DFT results

With r²SCAN, we obtain for Al3Os2 (I4/mmm, tetragonal) (remark: not checked against measurements; uses lower magnetic states in which it wasn't relaxed) a Schottky defect formation energy per formula unit (defects far apart) of 11.31 eV, an antisite pair formation energy (defects far apart) of 2.67 eV, a Os Frenkel pair formation energy (defects far apart) of 9.04 eV and a Al Frenkel pair formation energy (defects far apart) of 7.79 eV.
Calculations on gaseous SiCp (name: (cyclopentadienyl)silicon) with ωB97M-V//ωB97X-D3(BJ) (remark: not checked against measurements; a ground state's spin is unsure) yield an adiabatic electron affinity (the anion is rearranged) of 0.67 eV and an anion vertical detachment energy (the anion is rearranged) of 1.45 eV.
With RPBE ΔSCF on r2SCAN+rVV10 geometries, we obtain for a C atom (in C5CrO5; bonded to O and Cr, and to 3 Ru of the surface; one of 2 alike) of reacted Cr(CO)6 (split into C5CrO5 (on Ru) and CO (on Ru)) on Ru(0001)-(2×2) with 0.25 ML of O in hcp sites (at a coverage of 0.99/nm²) (remark: not checked against measurements; other products may be lower) a core-level C 1s binding-energy shift (relative to C bonded to O and Cr in gaseous Cr(CO)6, after adding the adsorbate-free surface's work function) of -2.91 eV.
Calculations on the splitting of a free Si2H4 molecule into neutral Si2H3 and H fragments (parent molecule: disilene) with PBE0-D3(BJ)//ωB97X-D3(BJ) (remark: not checked against measurements) yield a bond dissociation energy at 0 K of 3.23 eV.
Calculations on an O atom (bonded to 2 Ga and 1 Zn at 1.83 to 1.89 Å) in amorphous oxide with a metal composition of In:Ga:Zn = 1:3:2 (no defects, quench #4) with r²SCAN (remark: such values missed their lab check; a learned potential made the glass) yield a quadrupole coupling C_Q of ¹⁷O of 5.20 MHz and a field-gradient asymmetry η of 0.47.
Calculations on AlCl3 adsorbed on Al-terminated RuAl(100) precovered with 3.1 (Cp) per nm² (1.61 nm² cell) with optB88-vdW//rev-vdW-DF2 (remark: the same calculation in rev-vdW-DF2 missed its lab check on clean surfaces; an adsorbed state may be short-lived; the clean surface's cell may differ in width; it binds differently on the clean surface) yield a change in adsorption energy from the clean surface (positive if weaker) of 1.24 eV.
Calculations on aluminum- and tantalum-doped TiO2 anatase (1 Al and 1 Ta in place of titanium in 8 formula units) (most stable configuration found, cell and ions fully relaxed, P-42m symmetry, ideal anatase axes (a ≤ b)) with r2SCAN+rVV10 (remark: this method missed its lab check) yield a soft-mode frequency along a of 221 cm-1, a soft-mode frequency along b of 221 cm-1, a soft-mode frequency along c of 360 cm-1, a soft-mode share of the ionic permittivity along a of 0.32, a soft-mode share of the ionic permittivity along b of 0.32 and a soft-mode share of the ionic permittivity along c of 0.82.
With HSE06 (partly with r2SCAN force constants) + T-matrix and Boltzmann transport, we obtain for a substitutional C impurity at the O site (CO) in B1 MgO (defect conc. 1E20/cm³, zero charge, 2 unpaired e⁻) (remark: the same calculation in r2SCAN missed its lab check; leaves out scattering by the defect's spin or reorientation; the change in the bonds probably reaches beyond the atoms calculated) a lattice thermal conductivity at 300 K (with only the defect's mass change) of 54.6 W/(m K) and a lattice thermal conductivity at 300 K (with only the defect's force-constant change) of 46.0 W/(m K).
With transition-state theory on rev-vdW-DF2//r2SCAN+rVV10, we obtain for methoxo(methyl)bis(methylcyclopentadienyl)hafnium adsorbed on a full inhibitor layer of (dimethylamino)trimethylsilane (bound by SiMe3(NMe2) + H* → SiC3H9* + C2H7N; 2.8 per nm²) on amorphous SiO2 with 4.1 OH/nm² (A = 1.45 nm² per cell) (remark: not checked against measurements; one patch of a glass that a learned potential made; the slab has a lower form; with estimated vibrations) a log10 of the rate constant of molecular desorption in s⁻¹ (150 °C) of 12.6.
Calculations on the Σ3 (111)[1-10] symmetric tilt grain boundary in diamond-cubic Si with HSE06 (remark: from thin grains and few k-points, so it can be tenths of an eV off) yield a theoretical band gap of 1.17 eV, a highest occupied level relative to the bulk valence band maximum of 0.04 eV and a lowest empty level relative to the bulk conduction band minimum of 0.09 eV.
Calculations on a free-standing 1.12 nm thick (110) film of W (Im-3m) (5 atomic layers) with PBEsol + non-self-consistent spin-orbit coupling on rescaled r2SCAN geometries yield a density of states at the Fermi level of 0.687 states/(eV atom).
With r²SCAN, we obtain for an O atom (bonded to 3 Ga; 2.38 Å from the defect) at an O vacancy (charge +2; the missing O was bonded to 3 Ga; nearest metals Ga at 2.2 Å, Ga at 2.2 Å, Ga at 2.8 Å, Ga at 3.3 Å and Zn at 3.4 Å) in gallium zinc oxide (amorphous, 2 Ga per 1 Zn) (remark: not checked against measurements; a learned potential made the glass; includes a lasting rearrangement of the glass; without the cell's charged background, about 0.2 eV higher per unit of positive charge; with the core hole its sign may differ) an initial-state O 1s binding-energy shift (relative to its element's mean in the defect-free film) of 0.96 eV and an initial-state O 1s binding-energy shift (relative to the same atom without the defect) of 0.32 eV.
With r²SCAN, we obtain for a Zn atom (bonded to 4 O and 1 H; to 4 O without the defect; 1.74 Å from the defect) at interstitial H (charge -1; as H on metal; nearest metals Zn at 1.7 Å, Zn at 1.7 Å, In at 2.8 Å, Ga at 3.0 Å and Zn at 3.4 Å) in amorphous oxide with a metal composition of In:Ga:Zn = 1:1:4 (remark: such values missed their lab check; a learned potential made the glass; usually not the lowest form at this charge; the sign means little, as η is near 1) a quadrupole coupling C_Q of ⁶⁷Zn of 22.9 MHz and a field-gradient asymmetry η of 0.93.
With DD-PBE0, we obtain for interstitial molecular N2 in amorphous gallium zinc oxide (Ga:Zn = 5:1) (EF = E_CBM, with respect to N2(g), site bordering a void, geometry at charge 0: N2 molecule, both N atoms without metal bonds) (remark: a learned potential made the glass; not checked against measurements; without dispersion; one site in one model) a formation energy (charge 0) of 1.48 eV.
Calculations on the cleavage of the Si–Ge bond by aqueous HF2⁻ in the SiH2(OH)-Ge(SiH3)3 cluster model of SiGe (associative attack at 1 molar etchant, with 3 more water molecules included explicitly) with ωB97M-V/SMD//B3LYP-D4 (remark: this method missed its lab check; no saddle was found, so a constrained structure stands in for it) yield a Gibbs energy of the first transition state relative to the separated reactants (Si-F forms, 25 °C) of 62.1 kJ/mol.
Calculations on one H2O molecule in Al3O3N with an amorphous structure (static structure, most stable location in one simulation box, center-to-nearest-atom distance in undisturbed glass: 1.88 Å, shortest contact: H···O 1.77 Å) with r2SCAN+rVV10 (remark: a learned potential made the glass; bonds of the glass change; for the intact gas, which may also react with the glass) yield a harmonic wavenumber of the guest with the glass held still (highest mode) of 3380 cm-1, a harmonic wavenumber of the guest with the glass held still (2nd highest mode) of 3300 cm-1, a harmonic wavenumber of the guest with the glass held still (3rd highest mode) of 1630 cm-1, a harmonic wavenumber of the guest with the glass held still (4th highest mode) of 880 cm-1, a harmonic wavenumber of the guest with the glass held still (5th highest mode) of 750 cm-1 and a harmonic wavenumber of the guest with the glass held still (6th highest mode) of 550 cm-1.
With r2SCAN+rVV10//rev-vdW-DF2, we obtain for the reaction Ti(N(CH3)2)3Cp(g) + 4 Al(CH3)3(g) + 9/2 H2(g) → Al3Ti(s) + AlCp(g) + 3 CH3NCH2(g) + 12 CH4(g) (remark: this method missed its lab check, putting depositions too far uphill) an electronic reaction energy of -2.93 eV, a reaction free energy with each gas at 1 bar (200 °C) of -5.67 eV, a reaction free energy with each gas at 1 bar (300 °C) of -6.33 eV and a reaction free energy with each gas at 1 bar (400 °C) of -6.95 eV.
With r2SCAN+rVV10, we obtain for Mo(NMe2)4 adsorbed on diamond(100)-(2×1), with one H on each dimer atom (coverage 0.99 per nm², intact) a deformation energy of the surface of 0.00 eV, a deformation energy of the adsorbate of 0.00 eV, an interaction energy of the deformed adsorbate and surface of -0.59 eV and a nonlocal dispersion term of the adsorption energy of -0.53 eV.
Calculations on zirconium-doped HfO2, monoclinic P21/c polymorph, 75% cation-site doping (unstressed, disorder represented by a single Zr24Hf8O64 quasirandom cell) with PBEsol yield a mean static permittivity (at fixed strain) of 20.0, a lowest principal static permittivity (at fixed strain) of 16.4, a middle principal static permittivity (at fixed strain) of 20.8 and a highest principal static permittivity (at fixed strain) of 22.9.
With BEEF-vdW on rev-vdW-DF2 geometries, we obtain for an ordered monolayer of the amine C18H39N (R-NH2 → RNH2*, R = octadecyl) on alpha-phase Al2O3 with a clean exposed (0001) plane (molecular coverage 5.11 nm⁻², 1 per periodic cell) (remark: this kind of calculation missed its lab check; such changes were mostly too negative) a change in work function on coating (the step in the vacuum level, with no band bending) of -3.64 eV.
Calculations on (1-ethyl-1,4-cyclohexadiene)(ethylbenzene)ruthenium adsorbed on hydroxylated m-ZrO2(-111), bridging OH coverage 4.5 nm⁻² (1.33 nm² periodic slab, gas held at 10 Pa) with transition-state theory on HSE06-D3(BJ)//r2SCAN+rVV10 (remark: not checked against measurements) yield a log10 of the equilibrium fractional coverage by the intact molecule, ignoring reactions (250 °C) of -2.2.
Calculations on an O atom (neighbours Ga at 1.82 Å (which has 4 O), Zn at 1.92 Å (4 O), In at 2.05 Å (5 O)) in underdense amorphous InGaZnO4 of density 4.75 g/cm³ (melt-quench model no. 3, without defects, 1 eV smearing, energy calibration from the experimental ZnO peak position) with LAK with a full core hole on r2SCAN geometries (remark: not checked against measurements; a learned potential made the glass) yield a peak cross-section of the O K-edge absorption (1st of 2 peaks) of 1.02 Mb and a peak cross-section of the O K-edge absorption (2nd of 2 peaks) of 0.44 Mb.
Calculations on the reaction CH2CHCHCH2* → CH2CHCCH2* + H* on Ir(211) with harmonic transition-state theory on rev-vdW-DF2 (remark: this method missed its lab check on barriers) yield a log10 of the forward rate constant in s⁻¹ (200 °C) of 4.8, a log10 of the forward rate constant in s⁻¹ (300 °C) of 6.2, a log10 of the forward rate constant in s⁻¹ (400 °C) of 7.2, a log10 of the backward rate constant in s⁻¹ (300 °C, per site at unit coverages) of 7.5 and a log10 of the reaction probability per collision from the gas (300 °C) of 0.0.
With HSE06, we obtain for Au2Y (I4/mmm, tetragonal) (remark: not checked against measurements) a ballistic conductance per area (across the (001) plane) of 0.453 ×10¹⁵ S/m², a ballistic conductance per area (across the (100) plane) of 0.422 ×10¹⁵ S/m², a ballistic conductance per area (across the (110) plane) of 0.441 ×10¹⁵ S/m², a ballistic conductance per area (across the (101) plane) of 0.440 ×10¹⁵ S/m², a ballistic conductance per area (across the (111) plane) of 0.446 ×10¹⁵ S/m² and a ballistic conductance per area (mean over all planes) of 0.451 ×10¹⁵ S/m².
Calculations on the reaction OH* + Hacac → acac* + H2O (Hacac = acetylacetone (enol)) on β-Si3N4(0001) with 6.0 OH and 6.0 NH per nm² (1.50 nm² cell) with optB88-vdW//r2SCAN+rVV10 (remark: not checked against measurements; the slab has a lower form) yield a reaction energy (from the separated reactants to the adsorbed products) of -0.40 eV, a reaction energy (from the separated reactants to the separated products) of 0.03 eV and a desorption energy of the gaseous product of 0.43 eV.
Calculations on a surface Zn atom (bonded to 4 O; 1.2 Å below the adsorbate-free surface's top heavy atom; one of 2 alike) beside the adsorbed product of the step O-H* + ZnEt2 → O-ZnEt* + C2H6 on hydroxylated wurtzite ZnO(0001), with 5.6 bridging OH per nm² (coverage 0.92 per nm²) with r2SCAN ΔSCF on r2SCAN+rVV10 geometries (remark: its lab check passed, but had no case like this; the slab has an unscreened polarization field; the slab's own field lowers the top's lines by roughly 0.2 eV against the substrate's; its calibration, in a metal, may not carry over; the product may have lower forms) yield a core-level Zn 2p3/2 binding energy (from the vacuum level of the adsorbate-free surface, calibrated to one measured line) of 1024.39 eV.
Calculations on the gas-phase dissociative electron attachment e⁻ + Se(vinyl)2 → Se(vinyl)⁻ + C2H3 with CCSD(T)//ωB97X-D3(BJ) (remark: not checked against measurements) yield a thermochemical threshold energy at 0 K of 0.95 eV.
Calculations on a substitutional Si impurity at the Al site (SiAl) in zinc-blende AlP (F-43m, cubic) (defect charge +1, conc. 1E20 cm-3, temp. 300 K, relaxation-time approx., w/o free-carrier scattering) with HSE06 (partly with r2SCAN force constants) + T-matrix and Boltzmann transport (remark: the same calculation in r2SCAN missed its lab check on dopants that give free carriers; the defect's scattering is probably a little low) yield a phonon frequency (below which 50% of the heat is carried) of 2.8 THz and a phonon mean free path (below which 50% of the heat is carried) of 250 nm.
Calculations on In5RhLa (P4/mmm, tetragonal) (after r2SCAN structural relaxation) with PBEsol yield a product ρλ of resistivity and mean free path (constant mean free path, along a) of 15.7 ×10⁻¹⁶ Ω m², a product ρλ of resistivity and mean free path (constant mean free path, along c) of 22.1 ×10⁻¹⁶ Ω m² and a product ρλ of resistivity and mean free path (constant mean free path, from the conductivity's mean over directions) of 17.4 ×10⁻¹⁶ Ω m².
Calculations on the reaction MoCl5 → MoCl4* + Cl* at a full inhibitor layer of ethanol (bound by EtOH + OH* → C2H5O* + H2O; 3.4 per nm²), less one molecule per cell, on amorphous MoO3 with 4.1 OH per nm² (a model of molybdenum's native oxide) (1.46 nm² cell, gas at 10 Pa) with transition-state theory on HSE06-D3(BJ)//r2SCAN+rVV10 (remark: not checked against measurements; from a constrained structure, not a true saddle; one patch of a glass that a learned potential made; the product can fall back, so it assumes a further step that takes 1 s; the top may be a constrained point on the way into the layer; with estimated vibrations) yield a log10 of the net rate per site in s⁻¹, ignoring competing reactions (250 °C) of -0.3, a log10 of the net rate per site in s⁻¹, ignoring competing reactions (400 °C) of -3.5 and a log10 of the net rate per site in s⁻¹, ignoring competing reactions (550 °C) of -5.5.
With HSE06//r2SCAN+rVV10, we obtain for 4H-SiC(0001), with one H on each top Si atom, after adsorbing 8.1 H per nm² (0.98 nm² cell) (remark: a rebuilt layer, which a real surface needn't reach; on the hexagonally stacked one of this polytype's two terraces; r2SCAN+rVV10 missed its lab check on level shifts) a shift of the vacuum level from the unmodified surface (against the potential deep in the slab) of -0.41 eV.
With ωB97M-V/SMD//B3LYP-D4, we obtain for the aqueous reaction H3PO4 + Ge(OH)3(OGe(OH)3) → P(O)(OH)2(OGe(OH)3) + Ge(OH)4 (undissociated molecules at 1 mol/L in pure water, no explicit solvent) (remark: checked against only a few measurements) a Gibbs energy of reaction at 25 °C of -1.2 kJ/mol and an electronic energy of reaction of -1.3 kJ/mol.